Compound & Space group & Method & Result \\
\hline
Ir3Zn2Si & Cmmm & r2SCAN & ε_2^inter(0.5 eV) 24; ε_2^inter(0.75 eV) 17; ε_2^inter(1 eV) 14; ε_2^inter(1.25 eV) 13; ε_2^inter(1.5 eV) 15; ε_2^inter(2 eV) 15 \\
barium palladium silicide BaPd2Si2 & C2/m & r2SCAN & ε_2^inter(3 eV) 6.7; ε_2^inter(5 eV) 5.8 \\
Zr-Pt-Al compound ZrPt3Al2 & P63/mmc & r2SCAN & ε_2^inter(3 eV) 13; ε_2^inter(5 eV) 11 \\
scandium nickel arsenide ScNiAs & P63mc & r2SCAN & ε_2^inter(3 eV) 15; ε_2^inter(5 eV) 9.4 \\
Hf-Zr-Mo compound Hf4ZrMo & C2/m & r2SCAN & ε_2^inter(3 eV) 16; ε_2^inter(5 eV) 9.4 \\
La-Co-In compound LaCoIn2 & Cmcm & r2SCAN & ε_2^inter(3 eV) 18; ε_2^inter(5 eV) 7.2 \\
cerium silicide CeSi2 & I41/amd & r2SCAN & ε_2^inter(3 eV) 15; ε_2^inter(5 eV) 10 \\
lanthanum ruthenium boride La2Ru5B4 & Fmmm & r2SCAN & ε_2^inter(0.5 eV) 79; ε_2^inter(0.75 eV) 69; ε_2^inter(1 eV) 38; ε_2^inter(1.25 eV) 22; ε_2^inter(1.5 eV) 16; ε_2^inter(2 eV) 14 \\
palladium gold antimonide Pd5AuSb & P4/mmm & r2SCAN & ε_2^inter(0.5 eV) 43; ε_2^inter(0.75 eV) 24; ε_2^inter(1 eV) 24; ε_2^inter(1.25 eV) 21; ε_2^inter(1.5 eV) 22; ε_2^inter(2 eV) 15 \\
Y2PtZn & Amm2 & r2SCAN & ε_2^inter(3 eV) 6.6; ε_2^inter(5 eV) 6.9 \\
Nb-Mo-Fe compound NbMoFe4 & F-43m & r2SCAN & ε_2^inter(0.5 eV) 97; ε_2^inter(0.75 eV) 72; ε_2^inter(1 eV) 59; ε_2^inter(1.25 eV) 40; ε_2^inter(1.5 eV) 31; ε_2^inter(2 eV) 33 \\
Y-Rh-Ga compound Y3Rh3Ga & Cmcm & r2SCAN & ε_2^inter(3 eV) 14; ε_2^inter(5 eV) 7.1 \\
Sc4RhGe8 & Pmm2 & r2SCAN & ε_2^inter(0.5 eV) 97; ε_2^inter(0.75 eV) 67; ε_2^inter(1 eV) 41; ε_2^inter(1.25 eV) 26; ε_2^inter(1.5 eV) 22; ε_2^inter(2 eV) 21 \\
Ba2MgAu & Amm2 & r2SCAN & ε_2^inter(3 eV) 5.3; ε_2^inter(5 eV) 5.2 \\
Y2IrAgAl4 & Amm2 & r2SCAN & ε_2^inter(0.5 eV) 42; ε_2^inter(0.75 eV) 28; ε_2^inter(1 eV) 21; ε_2^inter(1.25 eV) 25; ε_2^inter(1.5 eV) 23; ε_2^inter(2 eV) 21 \\
CrIr2Zn2 & I4/mmm & r2SCAN & ε_2^inter(3 eV) 26; ε_2^inter(5 eV) 8.9 \\
Hf-Zr compound HfZr7 & Immm & r2SCAN & ε_2^inter(0.5 eV) 89; ε_2^inter(0.75 eV) 61; ε_2^inter(1 eV) 47; ε_2^inter(1.25 eV) 39; ε_2^inter(1.5 eV) 30; ε_2^inter(2 eV) 25 \\
VMoS4 & P-6m2 & r2SCAN+rVV10 & ε_2^inter(0.5 eV) 0.14; ε_2^inter(0.75 eV) 0.74; ε_2^inter(1 eV) 2.2; ε_2^inter(1.25 eV) 2.4; ε_2^inter(1.5 eV) 3.9; ε_2^inter(2 eV) 7.7 \\
titanium manganese boride Ti2MnB2 & P4/mbm & r2SCAN & ε_2^inter(3 eV) 18; ε_2^inter(5 eV) 9.9 \\
yttrium gallium antimonide Y5Ga2Sb & I4/mcm & r2SCAN & ε_2^inter(0.5 eV) 41; ε_2^inter(0.75 eV) 23; ε_2^inter(1 eV) 23; ε_2^inter(1.25 eV) 25; ε_2^inter(1.5 eV) 25; ε_2^inter(2 eV) 14 \\
cobalt ruthenium zinc nitride Co2RuZnN & P4/mmm & r2SCAN & ε_2^inter(3 eV) 12; ε_2^inter(5 eV) 10 \\
Gd-Ir-Cu compound Gd2Ir2Cu & Immm & r2SCAN & ε_2^inter(0.5 eV) 54; ε_2^inter(0.75 eV) 40; ε_2^inter(1 eV) 34; ε_2^inter(1.25 eV) 21; ε_2^inter(1.5 eV) 19; ε_2^inter(2 eV) 17 \\
La5Cu & P4/mmm & r2SCAN & ε_2^inter(0.5 eV) 74; ε_2^inter(0.75 eV) 53; ε_2^inter(1 eV) 49; ε_2^inter(1.25 eV) 39; ε_2^inter(1.5 eV) 31; ε_2^inter(2 eV) 21 \\
magnesium chromium hydride Mg2CrH6 & Fm-3m & r2SCAN & ε_2^inter(0.5 eV) 7.9; ε_2^inter(0.75 eV) 1.0; ε_2^inter(1 eV) 0.23; ε_2^inter(1.25 eV) 0.06; ε_2^inter(1.5 eV) 0.02; ε_2^inter(2 eV) 0.00 \\
WSb2S & C2/m & r2SCAN & ε_2^inter(3 eV) 15; ε_2^inter(5 eV) 11 \\
strontium copper arsenide SrCu5As2 & Immm & r2SCAN & ε_2^inter(3 eV) 11; ε_2^inter(5 eV) 7.4 \\
lanthanum iridium gold carbide La2IrAuC & P4/mmm & r2SCAN & ε_2^inter(0.5 eV) 27; ε_2^inter(0.75 eV) 23; ε_2^inter(1 eV) 17; ε_2^inter(1.25 eV) 21; ε_2^inter(1.5 eV) 20; ε_2^inter(2 eV) 12 \\
Mg-Nb-Rh compound MgNb2Rh2 & P4/mbm & r2SCAN & ε_2^inter(0.5 eV) 65; ε_2^inter(0.75 eV) 41; ε_2^inter(1 eV) 35; ε_2^inter(1.25 eV) 37; ε_2^inter(1.5 eV) 34; ε_2^inter(2 eV) 25 \\
barium titanium niobium oxide BaTi2Nb2O6 & P4/mmm & r2SCAN+U & ε_2^inter(3 eV) 6.1; ε_2^inter(5 eV) 5.7 \\
Ba2Ru2P2N & C2/m & r2SCAN & ε_2^inter(3 eV) 9.3; ε_2^inter(5 eV) 6.4 \\
Y2Pd4GaAl3 & P-4m2 & r2SCAN & ε_2^inter(3 eV) 4.7; ε_2^inter(5 eV) 6.7 \\
Hf4BiAsP2 & P-6m2 & r2SCAN & ε_2^inter(3 eV) 15; ε_2^inter(5 eV) 9.7 \\